{"compound": "Pb2SbVO6", "space_group": "Amm2", "system": "+2% uniaxial strain along [010], other dimensions held", "method": "MACE-MPA-0 (machine-learned potential)", "energy relative to the unstrained structure [meV/atom]": 3.847, "uniaxial stress (+ tensile, − compressive) [GPa]": 4.432}
{"compound": "tetragonal BiOI", "system": "+1.6% biaxial strain in the (001) plane", "method": "HSE06@PBE", "computed smallest valence-to-conduction band gap at the same k-point [eV]": 2.298, "experimental value": "unstrained BiOI (P4/nmm): smallest direct gap = 1.94 eV (298 K, optical absorption)"}
{"compound": "Ge2P2Te", "system": "freestanding sheet, -2.4% biaxial strain in its plane", "method": "PW91", "mean density of states in a window of roughly ±0.2 eV centred on E_F [states/eV per atom]": 0.365, "energy relative to the unstrained structure [meV/atom]": 13.89, "avg. in-plane σ_2D (tension > 0) [N/m]": -4.279}
{"compound": "Al2SbBi", "space_group": "P4mm", "method": "PBE+D3(BJ)", "mean density of states in a window of roughly ±0.2 eV centred on E_F [states/eV per atom]": 0.193}
{"compound": "Ti3Nb2C2N3", "space_group": "R3m", "method": "SCAN", "average volume per atom [Å^3/atom]": 10.3}
{"compound": "VGe2As", "system": "freestanding sheet, +0.5% biaxial strain in its plane", "method": "PBE", "remark": "doubtful", "vacuum work function [eV]": 4.41}
{"compound": "ZrSi3C2Ge2", "space_group": "P3m1", "method": "PBE", "ΔE_f [eV atom⁻¹]": 0.05}
{"compound": "SnSi3C2Ge2", "space_group": "Pmm2", "method": "rSCAN", "remark": "doubtful: it includes the strain energy of another functional's geometry", "ΔE_f [eV atom⁻¹]": 0.38}